Sr3Y8CuF32 (P1) was studied in r²SCAN0, where its volume equals 13 Å³/atom.
Within r²SCAN+U, IrV3O9 (P6_3/mmc) is found to have a calculated band gap of 1.5 eV.
The (0001) surface plane of Mo2PtN (P6_3/mmc) was studied in r²SCAN, where its surface energy equals 2.3 J/m2.
Within HSEsol, Mg4AgP3 (Imm2) is found to have a calculated band gap of 1.2 eV.
CuZnAl2Si3BN8 (Pc) was studied in HSE, where its formation energy equals -1.0 eV/atom.
K2BaV2(PO4)4 (C2/m) was studied in r²SCAN+U (remark: the magnetic order is undecided), where its largest atomic moment equals 0.81 μB, its magnetisation equals 0.00 T and its lead of parallel spins over the best other order equals -1 meV per magnetic atom.
When LiAlO2 (phase not stated) is measured, the formation enthalpy is -1188.7 kJ/mol (298 K). α-LiAlO2 (R-3m) was studied in HSE, where its formation energy equals -2.8 eV/atom.
Within HSE, ordered Cs0.75Li0.25Si (Pnma) is found to have a calculated band gap of 1.9 eV.